RPBE + defect scattering theory predicts that interstitial N next to a vacancy of Al in Al3Lu in Pm-3m (remark: not checked against measurements) has a dilute-limit defect resistivity per at.% of 18.4 μΩ cm per at.%.